DFT (PBEsol) predicts that the V-Pd compound VPd$_2$ [Immm] (keeping the TaPd$_2$ lattice) has an average nearest-neighbour interatomic distance of 2.726 Å and an average V-site bond length (12 nearest neighbors) of 2.779 Å.
DFT (PBEsol) gives cubic LaH$_2$ (-1.5% (001) biaxial strain, out-of-plane dimension fixed) an average nearest-neighbour interatomic distance of 2.399 Å, a minimum first-shell distance around H of 2.399 Å and a longest H–neighbour distance in the first coordination sphere of 2.399 Å.
DFT (PBEsol) predicts that the yttrium boride YB$_2$ [P6/mmm] (keeping the LuB$_2$ lattice) has an average nearest-neighbour interatomic distance of 2.103 Å and an average Y-site bond length (12 nearest neighbors) of 2.601 Å.
DFT (PBEsol) gives Pd (+2.25% (001) biaxial strain, out-of-plane dimension fixed) an average nearest-neighbour interatomic distance of 2.771 Å, a minimum first-shell distance around Pd of 2.771 Å and a longest Pd–neighbour distance in the first coordination sphere of 2.802 Å.
DFT (PBEsol) gives Pb2ZnSTe2 [P-3m1] (on the lattice of Pb2SnSTe2) an average nearest-neighbour interatomic distance of 3.009 Å and an average Zn-site bond length (6 nearest neighbors) of 2.973 Å.
r2SCAN meta-GGA gives the cesium silver yttrium chloride Cs$_2$AgYCl$_6$ [Fm$\bar{3}$m] (keeping the Cs$_2$AgSbCl$_6$ lattice) an average nearest-neighbour interatomic distance of 2.866 Å and an average Y-site bond length (6 nearest neighbors) of 2.625 Å.
DFT (PBEsol) predicts that the magnesium zinc oxide MgZnO$_2$ [P$\bar{4}$m2] (+1.6% (100) biaxial strain, out-of-plane dimension fixed) has an average nearest-neighbour interatomic distance of 1.990 Å, a minimum first-shell distance around Zn of 1.997 Å and a longest Zn–neighbour distance in the first coordination sphere of 2.001 Å.
DFT (PBEsol) gives the Ca-Cu compound CaCu$_5$ [P6/mmm] (keeping the YCu$_5$ lattice) an average nearest-neighbour interatomic distance of 2.534 Å and an average Ca-site bond length (18 nearest neighbors) of 3.083 Å.
DFT (PBEsol) gives InAl2N3 [P-3m1] (on the lattice of GaAl2N3) an average nearest-neighbour interatomic distance of 2.020 Å and an average In-site bond length (6 nearest neighbors) of 2.184 Å.
DFT (PBEsol) gives the calcium nickel phosphide CaNi$_2$P$_2$ [I4/mmm] (keeping the CaNi$_2$Si$_2$ lattice) an average nearest-neighbour interatomic distance of 2.445 Å and an average P-site bond length (5 nearest neighbors) of 2.326 Å.
DFT (PBEsol) predicts that SnHfO4 [Cmmm] (on the lattice of SnGeO4) has an average nearest-neighbour interatomic distance of 1.973 Å and an average Hf-site bond length (6 nearest neighbors) of 1.995 Å.
r2SCAN meta-GGA predicts that A15 Nb$_3$Ga (keeping the Nb$_3$Sn lattice) has an average nearest-neighbour interatomic distance of 2.729 Å and an average Ga-site bond length (12 nearest neighbors) of 2.964 Å.
DFT (PBEsol) predicts that TiSi2C3 [P3m1] (+1.5% biaxial strain in the (0001) plane, other dimensions held) has an average nearest-neighbour interatomic distance of 1.927 Å, a minimum first-shell distance around Ti of 2.000 Å and a longest Ti–neighbour distance in the first coordination sphere of 2.078 Å.
DFT (PBEsol) predicts that the Zr-Ga compound ZrGa$_3$ [I4/mmm] (keeping the TiGa$_3$ lattice) has an average nearest-neighbour interatomic distance of 2.648 Å and an average Zr-site bond length (12 nearest neighbors) of 2.793 Å.
DFT (PBEsol) predicts that rhombohedral Sb (+2% (0001) biaxial strain, out-of-plane dimension fixed) has an average nearest-neighbour interatomic distance of 2.952 Å, a minimum first-shell distance around Sb of 2.952 Å and a longest Sb–neighbour distance in the first coordination sphere of 2.952 Å.
DFT (PBEsol) gives TiAlCu2 [P4mm] (on the lattice of TiCoCu2) an average nearest-neighbour interatomic distance of 2.459 Å and an average Al-site bond length (10 nearest neighbors) of 2.561 Å.
PBE+D3(BJ) predicts that brucite (MgH$_2$O$_2$) (+3% (0001) biaxial strain, out-of-plane dimension fixed) has an average nearest-neighbour interatomic distance of 1.200 Å, a minimum first-shell distance around H of 0.966 Å and a longest H–neighbour distance in the first coordination sphere of 0.966 Å.
r2SCAN meta-GGA predicts that cubic Rb$_2$GeF$_6$ [Fm$\bar{3}$m] (keeping the Rb$_2$PdF$_6$ lattice) has an average nearest-neighbour interatomic distance of 2.082 Å and an average Ge-site bond length (6 nearest neighbors) of 1.812 Å.
r2SCAN meta-GGA gives cubic TiH$_2$ (+2% (001) biaxial strain, out-of-plane dimension fixed) an average nearest-neighbour interatomic distance of 1.933 Å, a minimum first-shell distance around H of 1.933 Å and a longest H–neighbour distance in the first coordination sphere of 1.933 Å.
DFT (PBEsol) predicts that rhombohedral BaTiO$_3$ [R3m] ([0001] axis strained by +3%, remaining dimensions unchanged) has an average nearest-neighbour interatomic distance of 2.052 Å, a minimum first-shell distance around Ba of 2.781 Å and a longest Ba–neighbour distance in the first coordination sphere of 2.983 Å.
DFT (PBEsol) predicts that the Mg-Ag compound MgAg [Pm$\bar{3}$m] (keeping the YAg lattice) has an average nearest-neighbour interatomic distance of 3.104 Å and an average Mg-site bond length (8 nearest neighbors) of 3.104 Å.
DFT (PBEsol) gives the magnesium lead selenide Mg$_3$PbSe$_4$ [P$\bar{4}$3m] (keeping the Mg$_3$HgSe$_4$ lattice) an average nearest-neighbour interatomic distance of 2.561 Å and an average Pb-site bond length (4 nearest neighbors) of 2.832 Å.
DFT (PBEsol) gives β-brass (CuZn) [Pm$\bar{3}$m] (+2% (111) biaxial strain, out-of-plane dimension fixed) an average nearest-neighbour interatomic distance of 2.519 Å, a minimum first-shell distance around Cu of 2.519 Å and a longest Cu–neighbour distance in the first coordination sphere of 2.564 Å.
DFT (PBEsol) gives the gallium aluminum antimonide Ga$_3$AlSb$_4$ [P$\bar{4}$3m] an average nearest-neighbour interatomic distance of 2.651 Å, a lattice parameter along the a axis of 6.127 Å and an average Sb-site bond length (4 nearest neighbors) of 2.653 Å.
r2SCAN meta-GGA predicts that cristobalite-like BPO$_4$ (+1.5% (001) biaxial strain, out-of-plane dimension fixed) has an average nearest-neighbour interatomic distance of 1.476 Å and a minimum first-shell distance around O of 1.466 Å.
DFT (PBEsol) predicts that the Ti-Nb-Cu compound TiNbCu$_2$ [Pmmm] (keeping the TiMoCu$_2$ lattice) has an average nearest-neighbour interatomic distance of 2.573 Å and an average Nb-site bond length (12 nearest neighbors) of 2.675 Å.
DFT (PBEsol) gives B19 MoPt (+2.25% (010) biaxial strain, out-of-plane dimension fixed) an average nearest-neighbour interatomic distance of 2.719 Å, a minimum first-shell distance around Pt of 2.719 Å and a longest Pt–neighbour distance in the first coordination sphere of 2.857 Å.
DFT (PBEsol) predicts that cubic ReO$_3$ [Pm$\bar{3}$m] ([110] axis strained by -2.25%, remaining dimensions unchanged) has an average nearest-neighbour interatomic distance of 1.858 Å, a minimum first-shell distance around O of 1.853 Å and a longest O–neighbour distance in the first coordination sphere of 1.874 Å.
DFT (PBEsol) predicts that the aluminum nitride AlN (+2% (0001) biaxial strain, out-of-plane dimension fixed) has an average nearest-neighbour interatomic distance of 1.920 Å, a minimum first-shell distance around Al of 1.920 Å and a longest Al–neighbour distance in the first coordination sphere of 1.920 Å.
DFT (PBEsol) predicts that half-Heusler LiAlSi (+2% (110) biaxial strain, out-of-plane dimension fixed) has an average nearest-neighbour interatomic distance of 2.583 Å, a minimum first-shell distance around Li of 2.588 Å and a longest Li–neighbour distance in the first coordination sphere of 2.602 Å.
DFT (PBEsol) gives the lutetium lead carbide Lu$_3$PbC [Pm$\bar{3}$m] (keeping the Sc$_3$PbC lattice) an average nearest-neighbour interatomic distance of 2.441 Å and an average Lu-site bond length (2 nearest neighbors) of 2.255 Å.
DFT (PBEsol) gives Au (+2% (001) biaxial strain, out-of-plane dimension fixed) an average nearest-neighbour interatomic distance of 2.915 Å, a minimum first-shell distance around Au of 2.915 Å and a longest Au–neighbour distance in the first coordination sphere of 2.944 Å.